Computed values

1. tetragonal Zn2Be3Cu5 (P4/mmm, #123): r2SCAN volumetric mass density 7.38 g/cm3, decomposition energy (negative if stable) 11 meV/atom, E_coh 3.49 eV/atom, total density of states (TDOS) at EF 0.22 per eV per atom
2. tetragonal ScZnRbF6 (P4/nmm, #129): r2SCAN shear modulus G 29 GPa, Young modulus 78 GPa